Q: What does r²SCAN+rVV10, harmonic give for Ir2SnY2 (C2/c)?
A: The root-mean-square displacement of Sn along one axis at 298 K by r2SCAN with dispersion forces is 0.0803 Å.

Task: estimate the r²SCAN+rVV10, harmonic result for NiSn3Y3 (Imm2) (element: Sn).
Answer: root-mean-square displacement of Sn along one axis at 298 K by r2SCAN with dispersion forces 0.0972 Å